First-principles data

crystal & system & method & remark & ⁶⁷Zn NQCC (C_Q) [MHz] & η$_Q$ \\
\hline
non-crystalline In-Zn oxide of metal composition In:Zn = 1:2 & Zn atom (bonded to 3 O; to 4 O without the defect; 3.21 Å from the defect) at interstitial H (charge -1; as a hydroxyl; nearest metals Zn at 2.4 Å, Zn at 2.5 Å, In at 2.9 Å, Zn at 3.0 Å and In at 3.1 Å) & DFT-r2SCAN & such values missed their lab check; a learned potential made the glass; it may ionize in a larger cell; metals trap two of the electrons, and in HSE06 such forms are almost never as stable as charge +1; includes a lasting rearrangement of the glass & 49.2 & 0.45 \\